DFT results

HSE06+BSE gives BaSrW2O8 (I-4) an electron–hole binding energy of the lowest direct excitonic state of 2.000 eV, a first bright exciton energy EX of 4.623 eV and a refractive index at 589 nm including excitonic effects of 1.929. HSE06+BSE predicts that C₇Cl₅N (Pc) has an electron–hole binding energy of the lowest direct excitonic state of 1.585 eV and a first bright exciton energy EX of 2.690 eV. HSE06+BSE gives C₂H₈ClNOGe (P1̄) (4.5 GPa) an electron–hole binding energy of the lowest direct excitonic state of 1.129 eV, a first bright exciton energy EX of 4.704 eV and a refractive index at 589 nm including excitonic effects of 1.877. HSE06+BSE gives K2CaBr4 (I4/mmm) an electron–hole binding energy of the lowest direct excitonic state of 0.875 eV, a first bright exciton energy EX of 4.387 eV and a refractive index at 589 nm including excitonic effects of 1.845. G0W0+BSE gives ScNbO4 (P-4m2) an electron–hole binding energy of the lowest direct excitonic state of 0.373 eV, a first bright exciton energy EX of 3.416 eV and a refractive index at 589 nm including excitonic effects of 2.530. G0W0+BSE predicts that Ca₂MoO₅ (I4mm) has an electron–hole binding energy of the lowest direct excitonic state of 2.669 eV, a first bright exciton energy EX of 2.961 eV and a refractive index at 589 nm including excitonic effects of 1.776. When Kr (solid, Fm-3m) is measured, the exciton binding energy is 1.53 eV (depends on the exciton model applied) and the refractive index is 1.346 (at 546.1 nm, solid at the triple point). HSE06+BSE predicts that krypton (P6₃/mmc) has an electron–hole binding energy of the lowest direct excitonic state of 2.017 eV, a first bright exciton energy EX of 6.630 eV and a refractive index at 589 nm including excitonic effects of 1.463. HSE06+BSE gives carbon bisulfide (Cmce) an electron–hole binding energy of the lowest direct excitonic state of 2.819 eV and a first bright exciton energy EX of 3.437 eV. G0W0+BSE gives ordered Hf₀.₂₅Zr₀.₅Ti₀.₂₅O₂ (C222) (biaxial ε∥ = -1.5%, (010) plane) an electron–hole binding energy of the lowest direct excitonic state of 0.675 eV, a first bright exciton energy EX of 4.510 eV and a refractive index at 589 nm including excitonic effects of 2.165. HSE06+BSE predicts that BeCaO₂ (I4̄2d) has an electron–hole binding energy of the lowest direct excitonic state of 0.869 eV, a first bright exciton energy EX of 6.032 eV, an E_onset (α = 10 μm⁻¹) of 6.012 eV, a R(589 nm) of 10.25 % and a refractive index n (λ = 589 nm) of 1.942. HSE06+BSE gives Cs₃NbO₄ (Imm2) an electron–hole binding energy of the lowest direct excitonic state of 0.796 eV and a refractive index at 589 nm including excitonic effects of 1.814. HSE06+BSE gives ZnGaF5 (Immm) (-1.5% uniaxial strain along [100]) an electron–hole binding energy of the lowest direct excitonic state of 1.335 eV and a refractive index at 589 nm including excitonic effects of 1.528.